{"formula": "[Zr(C7H5O2)(OH)3(H2O)2] species in an aqueous medium", "case": "distorted octahedral, singlet, ligand bound by 1 carboxyl O; ligand, in any protonation state: benzoate", "xc": "B3LYP-D4/C-PCM with no outer waters", "Zr–O_carboxyl bond distance [angstrom]": 2.162, "min. bond length (Zr-OH) [angstrom]": 1.989, "length of the longest zirconium–hydroxide bond [angstrom]": 2.005, "distance from Zr to the nearest coordinated water oxygen [angstrom]": 2.300, "max. zirconium–water bond length r(Zr–Ow) [angstrom]": 2.371}